DFT results

Formula	Space group	Case	Theory	Remark	ΔH$_{f}$ [eV per atom]
Mo4 S7 Se1	Cm	-	PBE+D3(BJ)	-	-0.96
Ca3 O9 W2	R$\bar{3}$c	-	PBE	doubtful: it includes the strain energy of another functional's geometry	-2.49
CdHgZn2S4	P1	P1 order with 54% unlike pairs	PET-OMat-S (machine-learned potential)	-	-0.59
C2 Eu3 Pd7	R$\bar{3}$m	-	PBE+U	-	-0.25